Computed values

Q: What does r²SCAN+U+rVV10 give for CoSnF7 (cobalt tin fluoride) [P-1, triclinic]?
A: The largest atomic magnetic moment is 3.10 Bohr magnetons, the saturation magnetisation μ_0M_s is 0.00 T and the FM stabilisation energy against the most favourable competing order is -10 meV per magnetic atom.

Task: estimate the r²SCAN+rVV10 result for PtAlCrSe4 (platinum aluminum chromium selenide) [P-3m1, trigonal] (remark: the magnetic order is undecided).
Answer: largest atomic magnetic moment 2.99 Bohr magnetons, saturation magnetisation μ_0M_s 0.24 T, magnitude of the spin polarisation of the Fermi-level density of states 15 % and FM stabilisation energy against the most favourable competing order 0.0 meV per magnetic atom

Q: What does r2SCAN give for Ru2WO6 (ruthenium tungsten oxide) [P-421m, tetragonal] (remark: the magnetic order is undecided)?
A: The largest atomic magnetic moment is 0.77 Bohr magnetons, the saturation magnetisation μ_0M_s is 0.12 T, the magnitude of the spin polarisation of the Fermi-level density of states is 42 % and the FM stabilisation energy against the most favourable competing order is -14.1 meV per magnetic atom.

Q: What does r²SCAN+rVV10 give for ScCoBi7 intermetallic [P3m1, trigonal]?
A: The largest atomic magnetic moment is 1.57 Bohr magnetons, the saturation magnetisation μ_0M_s is 0.00 T, the magnitude of the spin polarisation of the Fermi-level density of states is 0.00 % and the FM stabilisation energy against the most favourable competing order is -15 meV per magnetic atom.